First-principles data

When the (10-10) surface of TiRhAs in P-62m (11.1 Å film) is calculated with hybrid DFT (HSE06) (remark: doubtful: it includes the strain energy of another functional's geometry), the γ_surf is 2.08 J/m². We ran PET-OMat-S (machine-learned potential) on the (112̄0) rhombohedral Ga₄NiCo₂Ir surface in R3̄m (10.3 Å film) and found that its γ_surf is 1.10 J/m². We ran r2SCAN+SOC on the (001) monoclinic Au₃Pd₂La₂ surface in C2/m (20.1 Å film) and found that its γ_surf is 1.19 J/m². When the (110) monoclinic Zn₄Pd₂Ba₃ surface in C2/m (8.3 Å film) is calculated with hybrid DFT (HSE06) (remark: doubtful: it includes the strain energy of another functional's geometry), the γ_surf is 0.62 J/m². When the (010) orthorhombic Sc₃As₂S surface in Immm (5.3 Å film) is calculated with DFT (r2SCAN), the γ_surf is 0.71 J/m². When the (100) tetragonal Rh₂SmGe₂ surface in I4/mmm (8.2 Å film) is calculated with DFT (PBEsol), the γ_surf is 1.64 J/m². When the (010) orthorhombic Al₅AgW₂Ti surface in Fmm2 (6.7 Å film) is calculated with r2SCAN+rVV10 (remark: doubtful: it includes the strain energy of another functional's geometry), the γ_surf is 2.06 J/m². When the (110) monoclinic Ga₂Ag₃Sr surface in C2/m (8.2 Å film) is calculated with DFT (r2SCAN), the γ_surf is 0.91 J/m².